Cr-Ni-Ru-Al compound CrNiRuAl (space group F-43m) by r2SCAN + SOC => orbital moments (spins along a, Cr) -0.012 μB, orbital moments (spins along a, Ni) 0.028 μB, orbital moments (spins along a, Ru) 0.022 μB
LaY2S4 (space group Cmcm) by r2SCAN => unscreened plasma energy of free electrons 2.41 eV, least unscreened plasma energy over polarisations 1.38 eV, lowest plasmon 17.63 eV, sunlight absorbed by an opaque piece 74 %, daylight through a 10 nm film 88 %, width of hyperbolic range 0.27 eV